First-principles data

hexagonal La2O3 in P-3m1, vacancy of O next to a vacancy of O, charge -2, spin 1, on the O site with 6 La at a mean 2.73 Å and the O site with 4 La at a mean 2.39 Å, about Cs symmetry, nucleus: La with 7 O at 2.32 to 2.74 Å, 6.64 Å from the atom with the most spin, mean of 2 alike by PBEsol on HSE06 geometries (remark: hardly checked against measurements for such a metal; the orbital term is left out, and may be large; the isotropic part lacks core polarization) -> ¹³⁹La Fermi contact hyperfine coupling 9.81 MHz, b(¹³⁹La) (A∥ = a_iso + 2b) -0.19 MHz